DFT results

Crystal, Space group, System, Method, Remark, Result
CuZnBi, "F-43m, #216", -, r2SCAN meta-GGA, -, N(E) within ~0.4 eV of E_F 0.305 states/eV per atom
A15 V3Pd, -, "vanadium-site Zn, substitution level 1/24", HSE12s, -, N(E) within ~0.4 eV of E_F 0.740 states/eV per atom
Pt5AlSn, P4/mmm, "neutral H interstitial, 28-atom cell", AM05, -, N(E) within ~0.4 eV of E_F 0.416 states/eV per atom
BaMgAg, "I4/mmm, #139", -, r2SCAN+SOC, -, N(E) within ~0.4 eV of E_F 0.718 states/eV per atom
Y2IrSi, "C2, #5", "Ir-site Pt, substitution level 1/7", r2SCAN+SOC, -, N(E) within ~0.4 eV of E_F 0.689 states/eV per atom
HfTa4C2N2, "C2/m, #12", -, vdW-DF-cx, -, N(E) within ~0.4 eV of E_F 0.379 states/eV per atom
CaCo2BP, I4mm, "Fe substituting for Co, 1 in 10", r2SCAN+rVV10, -, N(E) within ~0.4 eV of E_F 0.397 states/eV per atom
In4SSe2Te3, "Cm, #8", "Te-site Sb (site 1 of 3), substitution level 1/9", HSE06+D3(BJ), -, N(E) within ~0.4 eV of E_F 0.209 states/eV per atom
Y8SbTe4Se3, "R-3m, #166", "Te-site P (site 1 of 2), substitution level 1/8", mBEEF, -, N(E) within ~0.4 eV of E_F 0.425 states/eV per atom
HfZrCr4, F-43m, -, DFT-LDA, -, N(E) within ~0.4 eV of E_F 0.802 states/eV per atom
Ca2AgAl7, "P4mm, #99", -, DFT-LDA, -, N(E) within ~0.4 eV of E_F 0.271 states/eV per atom
La2Ag4InGa3, P-4m2, -, v2-sregTM, -, N(E) within ~0.4 eV of E_F 0.616 states/eV per atom
MgZr2Rh, P4mm, "neutral Zr vacancy (4-fold site), 32-atom cell", EV93, -, N(E) within ~0.4 eV of E_F 0.761 states/eV per atom
Cu5Sb, "C2/m, #12", "Sb-site As, substitution level 1/6", DFT (PBEsol), -, N(E) within ~0.4 eV of E_F 0.286 states/eV per atom
ZnGaSnSb3, "Imm2, #44", "neutral Sb vacancy (next to 2 Sn and 2 Zn), supercell of 30 atoms", HSE06 hybrid DFT, -, N(E) within ~0.4 eV of E_F 0.151 states/eV per atom
MoPd12, "Im-3, #204", -, HSE06 hybrid DFT, -, N(E) within ~0.4 eV of E_F 0.747 states/eV per atom
HfMoN2, "P-6m2, #187", -, TM, -, N(E) within ~0.4 eV of E_F 0.451 states/eV per atom
ordered Hf0.75Zr0.25N, "R3m, #160", -, rMS-RPBEl, -, N(E) within ~0.4 eV of E_F 0.329 states/eV per atom
Pd6InSb, "P-6m2, #187", "neutral N interstitial, supercell of 24 atoms", HSE06 hybrid DFT, -, N(E) within ~0.4 eV of E_F 0.301 states/eV per atom
VW2GeSi5, "I4mm, #107", "neutral antisite Ge on the Si sublattice (site 3 of 5), supercell of 36 atoms", HSE06 hybrid DFT, -, N(E) within ~0.4 eV of E_F 0.204 states/eV per atom
Y2Hf2N3, "C2/m, #12", -, r2SCAN meta-GGA, -, N(E) within ~0.4 eV of E_F 0.337 states/eV per atom
9R-BaRuO3, "R-3m, #166", "Ru-site In (site 1 of 2), substitution level 1/6", DFT (PBEsol), -, N(E) within ~0.4 eV of E_F 0.568 states/eV per atom
Hf2RuSi2, C2/m, "Mn substituting for Ru, 1 in 6", r2SCAN meta-GGA, -, N(E) within ~0.4 eV of E_F 0.448 states/eV per atom
α-Ta2C, "P-3m1, #164", "Ta-site In, substitution level 1/18", BEEF-vdW, -, N(E) within ~0.4 eV of E_F 0.311 states/eV per atom
RuRh2, "P-3m1, #164", "neutral Ru vacancy, supercell of 27 atoms", HSE06 hybrid DFT, -, N(E) within ~0.4 eV of E_F 0.834 states/eV per atom
Ba2PdO2F2, "I4/mmm, #139", "Ba-site Rb, substitution level 1/10", MS-B86bl, -, N(E) within ~0.4 eV of E_F 0.439 states/eV per atom
Ti5PtZn2, "C2/m, #12", "Zn-site In, substitution level 1/8", HSE06 hybrid DFT, -, N(E) within ~0.4 eV of E_F 0.684 states/eV per atom
Ta2W2VC5, "I4/mmm, #139", "neutral W vacancy, supercell of 50 atoms", r2SCAN+D3(BJ)-ATM, -, N(E) within ~0.4 eV of E_F 0.383 states/eV per atom; spin polarization around the Fermi energy 3.50 %; total spin magnetic moment of the cell 1.34 μB; max. atomic spin moment m_s 1.058 μB
TiCu6Al6, C2/m, "neutral Al-on-Cu antisite (site 2 of 2), 26-atom cell", DFT (PBEsol), -, N(E) within ~0.4 eV of E_F 0.310 states/eV per atom
BaAu4In6, "P-6m2, #187", -, HSE06 hybrid DFT, doubtful, N(E) within ~0.4 eV of E_F 0.348 states/eV per atom
MgTi4InN2, "P-6m2, #187", -, r2SCAN+SOC, -, N(E) within ~0.4 eV of E_F 0.536 states/eV per atom
V2MoMn, "P4/mmm, #123", "neutral antisite vanadium on the Mn sublattice, supercell of 32 atoms", r2SCAN meta-GGA, -, N(E) within ~0.4 eV of E_F 0.630 states/eV per atom